| Crystal | Symmetry | Method | Result |
|---|---|---|---|
| RaGd2CoO5 | Immm | r2SCAN+U | convex hull distance ΔE_hull 0.0 meV atom⁻¹; theoretical density 8.63 g/cm³; SOC-corrected formation energy -3.032 eV per atom |
| NaTl2SbCl6 | #14 | r2SCAN+rVV10 | electron effective mass m_e* along the b direction 0.75 m_0; m_e* (7° from a*) 1.1 m_0; m_e* at 7° from c 1.5 m_0 |
| Sc3Mg13 | #38 | r²SCAN | mean Bader atomic volume of scandium 18.6 Å³; mean Bader atomic volume of magnesium 22.0 Å³ |
| HfPtCu4 | #216 | r²SCAN | electronic density of states N(E_F) with SO coupling 0.28 per eV per atom; cohesive energy E_c including the spin-orbit interaction 4.88 eV per atom |
| Cs4Pm3TmS8 | #166 | r2SCAN+rVV10 shifted to the HSE06 gap | static index of refraction (electronic only) 2.18; electronic dielectric constant 4.77; index of refraction at 589 nm 2.29; double refraction at long wavelengths 0.069; Δn at 589 nm 0.088; Abbe number 14 |
| Ti3PtAl2C | Fd-3m | r²SCAN | imaginary part of the dielectric constant due to interband transitions at 3 eV 13; imaginary part of the dielectric constant due to interband transitions at 5 eV 10 |
| CuAlP2Se6 | #146 | HSE06 | calculated band gap E_g 2.27 eV |
| YCuSnSe3 | #63 | r²SCAN | electron occupation of the 4p subshell per selenium atom 4.7; barycentre of the filled part of the Se 4p band referenced to the valence band edge E_v -2.87 eV |
| C2H8NO3P | #19 | r2SCAN+rVV10 | G 9.9 GPa; Young's modulus of elasticity 25.9 GPa; Poisson's ratio (μ) 0.30; theoretical density 1.64 g/cm³; K 20.8 GPa; A^U 1.6 |
| ScPd4Au4 | I4/mmm | r²SCAN | Pd quadrupolar coupling constant C_Q (absolute value) 80.5 MHz; max. NQR freq. (Pd) 23.9 MHz |
| BaCa6O(PO4)4 | #166 | r2SCAN shifted to the HSE06 gap | static index of refraction (electronic only) 1.68; electronic dielectric constant 2.83; index of refraction at 589 nm 1.70; double refraction at long wavelengths 0.005; Δn at 589 nm 0.005; Abbe number 67 |
| C15H10O6Zn | #13 | r2SCAN+rVV10 | calculated band gap E_g 2.72 eV |
| BaPt3In4 | #123 | r²SCAN | electron occupation of the 5p subshell per barium atom 6.0; normalized first moment of the occupied Ba 5p projected density of states about E_F -13.36 eV; electron occupation of the 5d subshell per platinum atom 9.1; normalized first moment of the occupied Pt 5d projected density of states about E_F -3.16 eV; electron occupation of the 5s subshell per indium atom 1.2; normalized first moment of the occupied In 5s projected density of states about E_F -5.77 eV |
| CsAgBeCl4 | #11 | r2SCAN+rVV10 | convex hull distance ΔE_hull 10 meV atom⁻¹; cohesive energy E_c 3.51 eV per atom; theoretical density 3.71 g/cm³ |
| ZrNbIn2 | #123 | r²SCAN | Re ε_r at 633 nm wavelength 1.5; imaginary relative permittivity (2nk) at 633 nm 16 |
| Mg3Zn2Ga | #123 | r²SCAN | imaginary part of the dielectric constant due to interband transitions at 3 eV 9.8; imaginary part of the dielectric constant due to interband transitions at 5 eV 1.8 |
| Ag15Al4Sn | P4/mmm | r²SCAN | formation energy 0.00 eV per atom |
| Sc2HfGa9 | P4/mmm | r²SCAN | average net Bader charge per Sc atom 1.40 e; average net Bader charge per Hf atom 1.31 e; average net Bader charge per Ga atom -0.46 e |
| MgV4O10 | #2 | r2SCAN+U | elastic tensor component C24 -1.0 GPa; elastic tensor component C25 -7.0 GPa; elastic tensor component C26 15.5 GPa; elastic tensor component C34 1.8 GPa; elastic tensor component C35 4.9 GPa; elastic tensor component C36 8.1 GPa |
| Ti5Rh4Au | #47 | r²SCAN | partial DOS of Ti 3d states at E_F per eV and Ti atom 1.10; partial DOS of Rh 4d states at E_F per eV and Rh atom 0.37; partial DOS of Au 5d states at E_F per eV and Au atom 0.11 |
| Ca4MgF10 | #87 | r²SCAN | elastic tensor component C11 172 GPa; elastic tensor component C12 61.1 GPa; elastic tensor component C13 47.8 GPa; elastic tensor component C33 187 GPa; elastic tensor component C44 8.8 GPa; elastic tensor component C66 40.3 GPa |
| Y6Pt2Sn | #71 | r²SCAN | CIELAB lightness L* 76; color coordinate a* 1; b* coordinate in CIELAB colour space 6; CIE 1976 a,b chroma 6 |
| Y5RhPd2 | #55 | r²SCAN | average net Bader charge per Y atom 1.47 e; average net Bader charge per Rh atom -2.73 e; average net Bader charge per Pd atom -2.31 e |
| C11H7N | #4 | r2SCAN+rVV10 | electron occupation of the 2p subshell per carbon atom 2.8; barycentre of the filled part of the C 2p band referenced to the valence band edge E_v -4.83 eV; electron occupation of the 1s subshell per hydrogen atom 0.7; barycentre of the filled part of the H 1s band referenced to the valence band edge E_v -5.84 eV; electron occupation of the 2p subshell per nitrogen atom 3.5; barycentre of the filled part of the N 2p band referenced to the valence band edge E_v -3.40 eV |